TiWMoCo5 (Amm2)
functional: DFT-r2SCAN
net magnetic moment μ: 0.36 μ_B/atom

Fe-Co-Ni compound FeCo2Ni (R3m, #160), (11-20) facet, 3.7 Å film
functional: PET-OMat-S (machine-learned potential)
surface energy γ: 2.42 J/m2

Ti-Fe-Co-Zn compound Ti3FeCoZn (I4/mmm, #139)
functional: PET-OMat-S (machine-learned potential)
Debye temperature derived from elastic moduli: 408.2 K

Ga-Sn-Bi compound Ga2SnBi2 (I4/mmm, #139), (101) facet, 3.7 Å film
functional: HISS
remark: doubtful: it includes the strain energy of another functional's geometry
surface energy γ: 0.46 J/m2

Nb-Ir-Al compound NbIr4Al5 (P4/mmm, #123)
functional: PBEsol+DMFT
maximum long-time d-shell magnetic moment in the paramagnetic phase: 0.074 μB
largest instantaneous d-shell magnetic moment: 1.697 μB
quasiparticle mass enhancement: 1.039

Sc5Ru4In (P4/mmm), (101) surface, 6.3 Å film
functional: vdW-DF2
workfunction: 3.31 eV

ordered TaW0.2Mo0.8 (P4/mmm, #123)
functional: DFT-PBEsol
compression modulus: 250 GPa

V-Mo-Fe compound V5MoFe2 (I4/mmm, #139), W_{Mo} center, 1 in 4
functional: MS-PBEl
average DOS within approximately ±0.4 eV of the Fermi level: 0.636 states/eV per atom

TaW3Se7Te (P3m1, #156), Bi_{Te} center, 1 in 4
functional: HSEsol
average DOS within approximately ±0.4 eV of the Fermi level: 0.148 states/eV per atom

tin telluride (SnTe5), (100)-oriented slab, about 11 Å thick, with Se for the outermost Te
functional: DFT-HSE06
workfunction: 5.77 eV

Fe-Pt compound FePt5 (P-62m, #189), (10-10) facet, 8.2 Å film
functional: HSE03
remark: doubtful: it includes the strain energy of another functional's geometry
surface energy γ: 2.08 J/m2

Zr-Fe-Rh compound Zr5Fe4Rh (P4/mmm, #123), (110) facet, 8.9 Å film
functional: DFT-PBEsol
average DOS within approximately ±0.2 eV of the Fermi level: 0.894 states/eV per atom
spin polarisation near the Fermi level: -30.17 %
maximum local spin moment: 1.047 μB